Calculated properties

## trigonal CaO₉Sr₃Ta₂ (P3̄m1, trigonal)
DFT-r2SCAN results
highest zone-center phonon frequency of the computed cell: 877.8 cm-1

## triclinic Al₅Ga₃O₁₂ (P1, triclinic)
DFT-r2SCAN results
highest zone-center phonon frequency of the computed cell: 785.2 cm-1
E_mix (ref. Ga₂O₃ and Al₂O₃, both Pbcn): 1.828 meV atom⁻¹

## monoclinic C₄KNaPt₂Rb₂ (Cm, monoclinic)
DFT-r2SCAN results
highest zone-center phonon frequency of the computed cell: 1839 cm-1
E_mix (ref. RbKPtC₂ and RbNaPtC₂, both P3m1): -0.679 meV atom⁻¹

## trigonal Cs₃H₂I (P3̄m1, trigonal)
DFT-PBEsol results
highest zone-center phonon frequency of the computed cell: 619.0 cm-1

## monoclinic Cd₄Mg₂SSeTe₄ (Cm, monoclinic)
DFT-HSE06 results
highest zone-center phonon frequency of the computed cell: 266.6 cm-1
E_mix (ref. MgCd₂STe₂ and MgCd₂SeTe₂, both P3m1): -0.737 meV atom⁻¹

## B2 CoTi
PET-OMat-S (machine-learned potential) results
highest zone-center phonon frequency of the computed cell: 263.9 cm-1

## orthorhombic Hg₂Pb₂SeTe₃ (Fmm2, orthorhombic)
DFT-PBEsol results
highest zone-center phonon frequency of the computed cell: 152.0 cm-1

## AlInSSe2 (Cc)
r2SCAN+D3(BJ) results
highest zone-center phonon frequency of the computed cell: 497.4 cm-1

## orthorhombic LaSbSiSn (Pmmm, orthorhombic)
DFT-r2SCAN results
highest zone-center phonon frequency of the computed cell: 179.1 cm-1

## Zr2P (P4/nmm)
MACE-MPA-0 (machine-learned potential) results
highest zone-center phonon frequency of the computed cell: 320.2 cm-1

## orthorhombic Hg₂Sr (Cmmm, orthorhombic)
PET-OMAD-S (machine-learned potential) results
remark: doubtful: the cell's symmetry or starting geometry may have kept it from a lower structure
highest zone-center phonon frequency of the computed cell: 133.4 cm-1

## hexagonal AgC₂Na (P6̄m2, hexagonal)
PET-OMat-S+D3(BJ) (machine-learned potential) results
highest zone-center phonon frequency of the computed cell: 1978 cm-1

## Ag2O (P42/mnm)
DFT-HSE06 results
highest zone-center phonon frequency of the computed cell: 417.4 cm-1

## Rh2As2SeS (Pm)
DFT-r2SCAN results
highest zone-center phonon frequency of the computed cell: 344.6 cm-1
E_mix (ref. RhAsS and RhAsSe, both Pmn21): 11.04 meV atom⁻¹

## Li2SiS3 (Cc)
DFT-HSE06 results
highest zone-center phonon frequency of the computed cell: 600.7 cm-1

## monoclinic Bi₂La₅LuO₆ (Cm, monoclinic)
DFT-PBEsol results
highest zone-center phonon frequency of the computed cell: 484.1 cm-1
E_mix (ref. La₃BiO₃ and Lu₃BiO₃, both C2/m): 37.62 meV atom⁻¹

## L12 CrPd₃ (Pm3̄m, cubic), -0.5% uniaxial strain along [001]
PET-OMat-S (machine-learned potential) results
highest zone-center phonon frequency of the computed cell: 245.8 cm-1
strain energy per atom: 0.148 meV atom⁻¹
uniaxial stress (+ tensile, − compressive): -0.601 GPa

## kesterite AgCuS₄SnZn
SevenNet-l3i5 (machine-learned potential) results
highest zone-center phonon frequency of the computed cell: 304.6 cm-1
E_mix (ref. Cu₂ZnSnS₄ and Ag₂ZnSnS₄, both I4̄): 12.55 meV atom⁻¹

## MgCdSe2 (I41/amd)
DFT-r2SCAN results
highest zone-center phonon frequency of the computed cell: 214.7 cm-1

## W3Si2Ge4 (C2)
DFT-r2SCAN results
highest zone-center phonon frequency of the computed cell: 360.8 cm-1
E_mix (ref. WSi₂ and WGe₂, both P6222): 28.56 meV atom⁻¹

## monoclinic ClS₂TlZr (P2₁/m, monoclinic)
DFT-HSE06 results
highest zone-center phonon frequency of the computed cell: 329.1 cm-1

## monoclinic AuI₄Tl (C2/m, monoclinic)
r2SCAN+rVV10 results
highest zone-center phonon frequency of the computed cell: 187.2 cm-1

## antiperovskite Ca3SnO (Pm-3m)
DFT-HSE06 results
highest zone-center phonon frequency of the computed cell: 346.1 cm-1

## triclinic GaIn₃S₂Se₄ (P1, triclinic)
DFT-r2SCAN results
highest zone-center phonon frequency of the computed cell: 375.1 cm-1
E_mix (ref. Ga₂SSe₂ and In₂SSe₂, both Imm2): 2.696 meV atom⁻¹